First-principles data

Compound & Symmetry & System & Method & Remark & Result \\
\hline
NbMoSSe3 & P3m1 & neutral Se-on-S antisite, 24-atom cell & PBE+D3(BJ) & doubtful & density of states within about 0.4 eV of the Fermi level 0.386 states/eV per atom \\
Ti$_2$Ta$_2$NbVC$_6$ & Amm2 & - & DFT (PBEsol) & - & density of states within about 0.4 eV of the Fermi level 0.381 states/eV per atom; energy of mixing from TiTaNbC3 and TiTaVC3 in the I4mm structure 6.261 meV/atom \\